When lithium interstitial at a coherent twin boundary (CTB) lying on (111) in BP (boron phosphide) in #216 (a rotation twin, charge +1) is calculated with r²SCAN (VASP) (remark: not checked against measurements; uncertain by about 0.005 eV from the potential step across the fault), the minimum segregation energy over sites in the planar fault, for the side of the polar fault on which the defect has the lower energy, negative if bound to the fault is -0.001 eV.
We ran HSE06 on Ni_Si in zinc-blende SiGe (an ordered alloy, charge +1, spin 1/2, about C3v symmetry, nucleus: Si with 4 Ge at 2.39 to 2.41 Å, 3.94 Å from the atom with the most spin, mean of 3 alike) (remark: sensitive to the k-mesh) and found that its spin density integrated over the atom's Voronoi cell is 0.030 electrons, its spin-up minus spin-down s occupation in the atom's PAW sphere is 0.002 electrons, its site-projected net spin of p character (PAW sphere) is 0.011 electrons and its d contribution to the site's PAW-sphere spin magnetisation is 0.001 electrons.
We ran RPBE on interstitial N at the coincidence interface of C54 TiSi2(001) with N-terminated wurtzite AlN(000-1) (one solute atom per 0.79 nm², matched at 4:9 surface cells, rotated by 0.1°, AlN strained by 2.5% and 1.9%, with a the shortest axis and c the longest) (remark: the same calculation in r2SCAN missed its lab check; an idealized interface, with no sites tried inside the AlN; on the faces it's nearly two separate defects; the fracture surfaces are metastable; may depend strongly on the coverage; the conductor would break within itself first) and found that its free-surface minus interface segregation energy per solute atom (Rice-Wang, negative = embrittling), with the solute on the TiSi2 fracture surface is -0.69 eV.
We ran r²SCAN with half a core hole on an O atom (neighbours Zn at 1.96 Å (which has 4 O), Zn at 1.97 Å (4 O), Zn at 2.08 Å (4 O), Zn at 2.18 Å (3 O); 2.72 Å from the defect) at an O vacancy (charge 0; the missing O was bonded to 4 Zn; nearest metals Zn at 1.4 Å, Zn at 1.7 Å, Zn at 2.1 Å, Zn at 2.5 Å and Zn at 3.6 Å) in amorphous ternary oxide containing indium and zinc in a mole ratio of 1 to 5 (1 eV broadening, energy scale calibrated to ZnO's measured peak) (remark: not checked against measurements; a learned potential made the glass) and found that its X-ray absorption cross-section σ at O K-edge peak 1 of 2 is 1.32 Mb and its σ_abs at O K-edge peak 2 of 2 is 0.62 Mb.
We ran r²SCAN on brittle cleavage along a (100) sheet of Ru solutes occupying Ti lattice sites in TiN (titanium nitride) in #225 (2.79 Ru per nm² or 1 per 4 primitive cells of the plane, neutral cell, cut between atomic planes 2.12 Å apart, with Ti and N outermost on both sides, with Ru on the relaxed surface after cleaving) and found that its Ru Bader charge is 0.78 e, its closest Ru-N contact is 2.167 Å, its vertical position of Ru with respect to the outermost host atom (positive outward) is -0.13 Å and its magnetic moment on the Ru atom is 0.72 μB.
We ran HSE06 on r²SCAN geometries on an O atom (bonded to 3 Ga; 3.15 Å from the defect) (the higher in coupling of 2 such) at an O vacancy holding two H (charge +2; as one H on metal and a hydroxyl; the missing O was bonded to 3 Ga; nearest metals Ga at 1.7 Å, Ga at 2.1 Å, Ga at 2.9 Å, Ga at 3.3 Å and Ga at 3.4 Å) in Ga2O3 in the amorphous phase (remark: such values missed their lab check; a learned potential made the glass) and found that its C_Q(¹⁷O) is 6.00 MHz.
We ran r²SCAN+rVV10 on the β-Si3N4(0001) surface bearing 6.0 OH and 6.0 NH per nm², with 4.0 HCl per nm² adsorbed (1.50 nm² cell) (remark: a rebuilt layer, which a real surface needn't reach; the starting surface has a lower form) and found that its pre-modification mean Bader charge of surface Si that becomes bonded to 1 added Cl is 3.22 e, its post-modification mean Bader charge of surface Si bound to 1 added Cl is 3.18 e, its dbb(Si–N), mean over intact back bonds, before modification, surface Si bonded to 1 added Cl is 1.735 Å and its avg. Si-N back bond length, modified surface, intact bonds, surface Si with 1 added Cl is 1.720 Å.
We ran r²SCAN with HSE06 band edges on a vanadium-for-Sc substitution in ScAl7N8 in #8 (an ordered alloy, with the pure elements as reservoirs) (remark: not checked against measurements) and found that its midgap formation energy is 1.59 eV and its defect charge state q (EF at midgap) is 1 e.
When the F_O-Y_Al associate in alpha-alumina (in its lowest form at each charge) is calculated with HSE06 (remark: not checked against measurements), the minimum eigenvalue of the elastic dipole tensor P(q = -1), electron chemical potential at the VBM (positive for a defect that expands the host) is 13.0 eV, the median eigenvalue of Pij for q = -1 and EF = Ev (positive = lattice expansion) is 34.4 eV and the largest principal value of the elastic dipole tensor in charge state -1 with the Fermi level at the VBM (positive for lattice expansion) is 44.5 eV.
We ran r²SCAN on Mg substituting for Ga at the Sb core of a 30° Shockley partial in GaSb (gallium antimonide) in #216 (Burgers vector 1/6⟨112⟩, line along ⟨110⟩, glide plane (111), core structure: glide set, with its core atoms paired along the line, one defect per 17.3 Å of line) (remark: this method missed its lab check in Si; includes the potential of a charged line, which depends on the cell) and found that its defect–dislocation interaction energy at defect charge q = -1, with attraction counted as positive is 0.46 eV.
We ran DD-PBE0 on substitutional F at the O site in amorphous InGaZnO4 quenched at 3 K/ps (at an O site originally bonded to Ga at 1.84 Å, Ga at 1.86 Å, In at 2.20 Å) (remark: a learned potential made the glass; not checked against measurements; one site in one model) and found that its Fermi level, counted upwards from the conduction band minimum, at which the ion takes two electrons and parts into a neutral O vacancy and a distant ion (charge +1) is 0.07 eV.
When the etch step (*O)2SiF2 + Cl2(g) → (*O)SiClF2 + *OCl (Cl2 breaking the Si-O back bond; once the site has reacted with 1 HF) on (10-10) face of α-quartz SiO2 carrying 7.6 vicinal silanol groups per nm² (1.31 nm² cell) is calculated with rev-vdW-DF2//r²SCAN+rVV10 (remark: r2SCAN+rVV10 missed its lab check on barriers; a lower path may exist), the barrier height ΔE‡ above the adsorbed pre-reaction complex is 2.86 eV, the barrier height relative to the separated reactants is 2.52 eV, the reverse barrier is 0.58 eV and the overall reaction barrier, taken as the greatest climb from any state to one after it is 2.86 eV.
When a Ga atom (with a share of the trapped electrons; neighbours O at 1.83, 1.91 and 1.94 Å; nearest metal Ga at 2.43 Å; 2.36 Å from the defect) at an O vacancy holding one H (charge -1; as H on metal; the missing O was bonded to 2 In and 1 Ga; nearest metals In at 1.6 Å, Ga at 2.4 Å, In at 2.4 Å, Ga at 2.8 Å and Zn at 3.1 Å) in amorphous mixed oxide of indium, gallium and zinc in the atomic proportions 2:3:1 is calculated with HSE06 on r²SCAN geometries (remark: such values missed their lab check; a learned potential made the glass; metals trap two of the electrons, and in HSE06 such forms are almost never as stable as charge +1), the ⁷¹Ga quadrupolar coupling constant C_Q is -18.3 MHz and the asymmetry parameter η of the electric field gradient tensor is 0.36.
We ran DD-PBE0 on N on O's site in amorphous In-Zn oxide (In:Zn = 1:2) (at an O site originally bonded to Zn at 1.94 Å, In at 2.17 Å, In at 2.17 Å, Zn at 2.32 Å) (remark: a learned potential made the glass; not checked against measurements, and a related check on crystals missed; a single hole may be bound too weakly; one site in one model; includes a lasting rearrangement of the glass) and found that its donor level (1+/0) below Ec is 1.30 eV, its acceptor level (0/1-) below Ec is 0.63 eV, its donor level (1+/0) above Ev is 1.47 eV and its acceptor level (0/1-) above Ev is 2.14 eV.
We ran rev-vdW-DF2 on the elementary step HCOOH* → CHOH* + O* on O-covered Ru(0001) with 5.9 preadsorbed O atoms per nm² (1.02 nm² cell) (remark: the barrier may be too high, as the path starts above the reactants' lowest state) and found that its TS O···C distance (bond cleavage) is 1.95 Å, its imaginary frequency of the transition state (magnitude, rigid slab) is 382 cm⁻¹, its Bader charge on the adsorbate in the transition state (net) is -0.56 e and its zero-point energy correction to the forward activation energy is -0.04 eV.
When Hg_Sn in rutile tin dioxide in #136 (net spin 2 μB at charge 0 and 1 μB at charge -1) is calculated with r²SCAN (remark: such barriers missed their lab check, and real ones can be far lower), the electron capture barrier from Marcus theory (initial charge state 0) is 0.01 eV, the classical h⁺ capture barrier (CCD curve crossing, q_initial = -1) is 0.04 eV and the Eb (Marcus), hole capture, q = -1 is 0.03 eV.
We ran r²SCAN+rVV10 on the surface obtained by adsorbing 10.9 HBr per nm² on the bare (001) face of anatase TiO2 (1.28 nm² cell) (remark: a lower structure may exist; a rebuilt layer, which a real surface needn't reach; the starting surface has a lower form) and found that its mean net atomic charge (Bader) of added H with 1 O neighbors is 0.63 e and its mean H-O bond length for added H bonded to 1 O is 0.991 Å.
We ran r²SCAN on r²SCAN+rVV10 geometries on a surface Pd atom (bonded to 9 Pd, and to Mo of the adsorbate; 0.1 Å below the adsorbate-free surface's top heavy atom; one of 2 alike) beside the adsorbed product of the step MoCl5 → MoCl4* + Cl* on pristine palladium (111) substrate (coverage 0.95 per nm²) (remark: may be in another magnetic state; the product may have lower forms) and found that its ground-state QTAIM charge of Pd is -0.02 e.
We ran rev-vdW-DF2 on a bilayer of GaSe-type GaInS2 (S-Ga-In-S from the bottom) on SnSe2 in AbC AbbA stacking (sites lettered from the bottom, anions in capitals, strained to a common lattice) (remark: not checked against measurements) and found that its VBM energy with the top-side vacuum level set to zero is -6.274 eV and its E_CBM w.r.t. the vacuum above the top surface is -5.630 eV.
When MgZnO2 (Pmc2₁) with 12.5% Sn substitution for Zn (2.6×10²¹ cm⁻³) (ordered alloy, periodic array of neutral dopants, at the undoped r2SCAN lattice, no spin-orbit coupling) is calculated with LAK on r²SCAN geometries (remark: not checked against measurements; the host is distorted throughout the cell), the folding-corrected conduction band slope dE/dk relative to the undoped band's, at the energy one electron per dopant would fill up to is 0.78, the conduction-band spectral weight after unfolding, at the energy one electron per impurity atom would reach is 74 %, the site-projected CB weight on Sn (at the filling level for 1 electron/dopant) is 10 % and the CB weight on replaced host atom (undoped, at EF for n = N_dopant) is 4.0 %.
When GaSe 4-layer slab, AbbA/BccB/CaaC/BccB stacking (sites lettered from the bottom, anions in capitals) is calculated with optB86b-vdW (remark: not checked against measurements), the atom-averaged electrostatic potential of layer 2 minus that of layer 1 (counting from the bottom) is -12.8 mV, the atom-averaged electrostatic potential of layer 3 minus that of layer 2 (counting from the bottom) is -24.4 mV and the atom-averaged electrostatic potential of layer 4 minus that of layer 3 (counting from the bottom) is 13.7 mV.
When an In atom (bonded to 5 O; 2.97 Å from the defect) at interstitial H (charge -1; as a hydroxyl; nearest metals In at 2.7 Å, In at 2.8 Å, In at 2.8 Å, In at 3.0 Å and In at 3.0 Å) in amorphous In-Ga-Zn oxide (In:Ga:Zn = 10:1:1) is calculated with r²SCAN (remark: such values missed their lab check, which had only other elements; a learned potential made the glass; metals trap two of the electrons, and in HSE06 such forms are almost never as stable as charge +1; includes a lasting rearrangement of the glass), the ¹¹⁵In quadrupolar coupling constant C_Q is 199 MHz and the asymmetry parameter η of the electric field gradient tensor is 0.35.
We ran LAK ΔSCF on r²SCAN geometries on an In atom (neighbours O at 2.06, 2.09, 2.14, 2.16 and 2.40 Å; nearest metal Zn at 3.26 Å; 3.02 Å from the defect) at interstitial H (charge +1; as a hydroxyl; nearest metals Zn at 2.6 Å, In at 2.7 Å, In at 3.0 Å, In at 3.0 Å and In at 3.0 Å) in amorphous mixed oxide of indium, gallium and zinc in the atomic proportions 2:1:1 (remark: not checked against measurements; a learned potential made the glass; includes a lasting rearrangement of the glass; without the cell's charged background, about 0.2 eV higher per unit of positive charge) and found that its core-electron binding energy shift ΔCEBE of In 3d from the In mean in the defect-free film is 0.08 eV.
When the etch step HBr(g) → Br (on 1 Hf) + H (on 1 O), with the surface's Hf-F and Hf-F formed, and O-Hf and Hf-F parted (HBr splitting its H-Br bond, starting over Hf and O) on fluorinated m-HfO2(-111), F areal density 18.3 × 10¹⁴ cm⁻² (1.31 nm² cell) is calculated with HSE06-D3(BJ)//r²SCAN+rVV10 (remark: not checked against measurements; the surface is metastable, as it has a lower form), the adsorption energy of the unreacted molecule (negative = exothermic) is -0.38 eV and the reaction energy relative to the separated reactants is 0.59 eV.
We ran r²SCAN molecular dynamics on the recoil ejection of AlF from the surface of (100)-oriented aluminum with 0.8 × 10¹⁴ fluorine atoms/cm² added to its bare surface (kick along the outward normal to the group AlF as a whole with ligands that it shared with its neighbours, which has 8 Al-Al and 1 F-Al bonds to the surface and whose Al lies 1.16 Å below the highest atom, 1.27 nm² cell at 0 K, one trajectory after a recoil of 3.124 eV) and found that its outward normal displacement Δz of AlF at 15.23 fs is 0.53 Å, its outward normal displacement Δz of AlF at 30.71 fs is 1.02 Å, its outward normal displacement Δz of AlF at 48.32 fs is 1.52 Å, its outward normal displacement Δz of AlF at 68.95 fs is 2.04 Å, its outward normal displacement Δz of AlF at 90.76 fs is 2.51 Å and its outward normal displacement Δz of AlF at 121.82 fs is 3.04 Å.
We ran r²SCAN on the 78 O atoms in amorphous Ga-Zn oxide (Ga:Zn = 1:5) (defect-free, quenched sample 4) (remark: such values missed their lab check; a learned potential made the glass) and found that its all-site mean magnitude of C_Q (e²qQ/h) for ¹⁷O is 3.04 MHz, its average absolute nuclear quadrupole coupling constant (C_Q) of ¹⁷O for the 25 sites with 3-fold metal coordination is 4.48 MHz and its average absolute nuclear quadrupole coupling constant (C_Q) of ¹⁷O for the 53 sites with 4-fold metal coordination is 2.36 MHz.
When the band of the Ir-C stretch of CH3 bonded to Ir (one mode per cell) at the reacting site before the step Me* + H* → CH4 (earlier: CH4 dissociates at a bond to H) on bare Ir(111) (1.0 nm² cell) is calculated with PBEsol, the average length of the bonds undergoing the stretching vibration is 2.107 Å.
When the Se_P-Va_P associate in InP (indium phosphide) (charge +1, spin 1/2, about C1 symmetry, nucleus: Se with 4 In at 2.67 to 3.10 Å, part of the defect, 6.17 Å from the atom with the most spin) is calculated with PBEsol on HSE06 geometries (remark: this charge is never the stable one; the isotropic part lacks core polarization; in a test radical the isotropic part was over 25% off the all-electron value), the selenium-77 isotropic hfcc is 152 MHz and the axial part b of the ⁷⁷Se hyperfine interaction (A∥ = a_iso + 2b) is 4.75 MHz.
When Ni(CO)4(ads) → Ni(CO)3(ads) + CO(ads) on NiSi2(111) (Si termination, Si precoverage 15.6 nm⁻²) (1.15 nm² cell) is calculated with harmonic transition-state theory on r²SCAN+rVV10//rev-vdW-DF2 (remark: the same calculation in rev-vdW-DF2 missed its lab check on clean surfaces' barriers), the 200 °C forward rate constant, log10(k/s⁻¹) is 4.8, the 300 °C forward rate constant, log10(k/s⁻¹) is 6.0, the 400 °C forward rate constant, log10(k/s⁻¹) is 6.8, the base-10 logarithm of the per-site reverse rate constant in s⁻¹ at 300 °C and unit coverages is 4.9 and the log10 of the reactive uptake coefficient per gas-surface collision at T = 300 °C is -7.3.
When Os_Al in AlN (aluminum nitride) (charge +2, spin 1/2, about Cs symmetry, nucleus: N with 1 Os at 1.88 Å and 3 Al at 1.95 to 1.98 Å, 1.88 Å from the atom with the most spin, mean of 2 alike) is calculated with HSE06, the site-projected net spin of p character (PAW sphere) is 0.050 electrons.
We ran HSE06 ΔSCF on an O atom (bonded to 1 H at 0.96 Å and 3 Zr at 2.24 to 2.50 Å; bonded to the added H; 1.8 Å into the amorphous ZrO2 from the interface) at interstitial H (charge +1; 0.9 Å into the amorphous ZrO2 from the interface) in a stack of a-ZrO2/a-SiO2 stack (remark: atoms' shifts narrowly missed their lab check; one small model of the interface; includes a wider rearrangement of the stack) and found that its ΔEB(O 1s) referenced to the average line position inside the a-ZrO2 layer without the defect is 2.12 eV.
We ran DD-PBE0 on HSE06 geometries on Co_La in hexagonal lanthanum oxide (charge +3, spin 5/2, about Cs symmetry, nucleus: La with 6 O at 2.33 to 2.63 Å, 3.56 Å from the atom with the most spin) (remark: hardly checked against measurements for such a metal; a lower, rearranged state exists; the isotropic part lacks core polarization) and found that its isotropic hyperfine constant a_iso of ¹³⁹La is 2.63 MHz and its lanthanum-139 axial hyperfine parameter b (with A∥ = a + 2b) is 1.43 MHz.